DFT results

CaYZn4 [Immm] was studied in HISS, where its softest optical mode frequency at q = 0 (negative if unstable) equals -40.24 cm⁻¹.